PBEsol gives LaRu2NiGa4 in R-3m a ΔHf of -0.43 eV/atom.
r2SCAN predicts that the (101) surface plane of V5S4 in I4/m (5.9 Å slab) has a mean nearest-neighbor separation of 2.294 Å, a slab thickness between the outermost nuclei of 4.718 Å and a shortest interatomic distance of 2.225 Å.
r2SCAN gives HfGe in Fm-3m a lattice constant a of 5.417 Å, a D_calc of 10.49 g/cm³, a mean nearest-neighbor separation of 2.708 Å and a shortest interatomic distance of 2.708 Å.
PET-OMat-S+D3(BJ) (machine-learned potential) gives a neutral Se vacancy (next to 6 Sr) in Sr3Bi2Se6 in R-3m (33-atom cell, from the pure elements) a defect formation energy of 4.41 eV.
HSE06 predicts that a neutral As monovacancy (V_As) in CsZn4P2As in P4/mmm (32-atom supercell) (remark: doubtful: a hybrid seldom loses a moment, so this one has probably kept a false state from its start) has a calculated largest spacing between adjacent energy levels near the Fermi level of 0.493 eV, a calculated gap between the highest occupied and lowest unoccupied levels of 0.000 eV, a net spin magnetic moment per cell of 0.000 μB and a highest spin moment of any atom of 0.000 μB.
r2SCAN gives InAl7As8 in Pmm2 a lattice constant a of 4.050 Å, a b-axis lattice constant of 8.104 Å and a unit-cell parameter c of 11.46 Å.
r2SCAN gives the (010) surface of KTlCdSnTe4 in I222 (12.6 Å film) an EA of 4.19 eV.
vdW-DF3-opt1 predicts that a two-dimensional (2D) nanosheet of GaAlSeS in P3m1 (4-layer) (remark: doubtful) has an ionization energy of 3.83 eV.
PBEsol gives Ti4C2SbP in P-6m2 a bulk modulus B of 170 GPa.
LDA predicts that the (010) surface of Ir2Pt in Cmcm (11.6 Å film) has a vacuum work function of 5.99 eV.
HSE12s gives the (110) surface plane of BaCaZn in P4/nmm (8.1 Å slab) a calculated band gap of 0.00 eV.
PBEsol predicts that substitutional Ta on the Pu site (Ta_Pu) in SrPuO4 in R-3m (1 in every 4 substituted) (remark: doubtful) has an average DOS within approximately ±0.4 eV of the Fermi level of 0.344 states/eV per atom and a spin polarization P close to the Fermi level of 97.26 %.
Experiment gives CaWO4 (I41/a) a bulk modulus of 77.28 GPa (tetragonal, 295 K, Hill average of measured adiabatic single-crystal elastic constants). MACE-MPA-0 (machine-learned potential) predicts that CaWO4 (calcium tungstate) in I41/a has a bulk modulus B of 69 GPa.
PBEsol+SOC predicts that Fe13CoIr2 in P4/mmm has an average DOS within approximately ±0.4 eV of the Fermi level of 0.826 states/eV per atom, a highest spin moment of any atom of 2.586 μB and a highest atom-resolved orbital moment mL in absolute value of 0.083 μB.
MACE-MPA-0 (machine-learned potential) predicts that La3GaO in C2/m (remark: without LO-TO splitting) has a maximum zone-center phonon frequency (no LO-TO splitting) of 293 cm^-1.
Measurements on undoped MgSiO3 (enstatite, Pbca) find a band gap of 8.8 eV (300 K, normal-incidence specular reflectance). HSE06 predicts that Nb substituting for Si in high-pressure clinoenstatite (MgSiO3) in C2/c (1 in 8) has a calculated largest spacing between adjacent energy levels near the Fermi level of 3.522 eV, a calculated gap between the highest occupied and lowest unoccupied levels of 2.760 eV and a net spin magnetic moment per cell of 1 μB.
PBEsol gives Ba2PdGa2 in C2/m a calculated band gap of 0.00 eV.
PET-MAD-S 1.6 (machine-learned potential) gives Sc5CuSe6S2 in R3m a vt (polycrystal) of 2.329 km s⁻¹ and a Debye temperature (elastic) of 272.0 K.
r²SCAN+SOC predicts that neutral Zn on the Pd site (Zn_Pd) (site 3 of 5) in ScPd14Zn in P4/mmm (32-atom supercell, referenced to the pure elements) (remark: doubtful: it includes the strain energy of another functional's geometry) has a defect formation energy of -1.19 eV.
PET-OMAD-S (machine-learned potential) gives HgZnS2 in I-42d an average volume per atom of 22.0 A^3/atom.
HSE06 gives NbMo3Se4Te4 in P3m1 an average DOS within approximately ±0.4 eV of the Fermi level of 0.256 states/eV per atom.
OFR2 gives substitutional Nb on the Ti site (Nb_Ti) (next to 4 Bi and 8 Ti) in Ti7Bi in I4/mmm (1 in every 28 substituted) (remark: doubtful: it includes the strain energy of another functional's geometry) a substitution energy of 0.50 eV.
PBEsol predicts that Ru substituting for Ni in ilmenite NiTiO3 in R-3 (1 in 8) (remark: not the ground state) has a net spin magnetic moment per cell of 14 μB and a highest spin moment of any atom of 1.496 μB.
r²SCAN+D3(BJ) gives a sheet of MnV2S6 in C2/m (1 layer) (remark: doubtful: it includes the strain energy of another functional's geometry) a ΔHf of -0.85 eV/atom.
HSE06 gives substitutional P on the Te site (P_Te) in Cd2HgS2Te in I-4m2 (1 in every 5 substituted) (remark: doubtful) a net spin magnetic moment per cell of 1 μB.
PET-MAD-S 1.6 (machine-learned potential) predicts that TaMo2C2 in P4/mbm has a ΔHf of 0.09 eV/atom.
r2SCAN predicts that V2NbTa2C5 in I4/mmm has an average volume per atom of 10.4 A^3/atom.
PBEsol gives substitutional Lu on the Y site (Lu_Y) in YMn2PN in Cmcm (1 in every 6 substituted) an average DOS within approximately ±0.4 eV of the Fermi level of 0.774 states/eV per atom, a spin polarization P close to the Fermi level of -14.31 %, a net spin magnetic moment per cell of 5.917 μB and a highest spin moment of any atom of 0.627 μB.
HSE06 gives a neutral La vacancy (next to 3 S and 3 Te) in La8AsTe4S3 in R-3m (32-atom cell) an average DOS within approximately ±0.4 eV of the Fermi level of 0.353 states/eV per atom.
HSE06 predicts that substitutional Cd on the Ga site (Cd_Ga) (site 1 of 6) in Ga2NP in Cm (1 in every 12 substituted) has a calculated largest spacing between adjacent energy levels near the Fermi level of 0.413 eV and a calculated gap between the highest occupied and lowest unoccupied levels of 0.000 eV.
r2SCAN gives substitutional Cl on the O site (Cl_O) (next to 3 Co and 1 Cu) in Cu2CoCrO4 in C2/m (1 in every 16 substituted) (remark: doubtful: the cell isn't fully relaxed) a net spin magnetic moment per cell of 9 μB and a highest spin moment of any atom of 2.734 μB.
vdW-DF2 predicts that substitutional Ba on the Rb site (Ba_Rb) in RbKCuAs in P21/m (1 in every 8 substituted) (remark: doubtful: it includes the strain energy of another functional's geometry) has a substitution energy of 0.36 eV.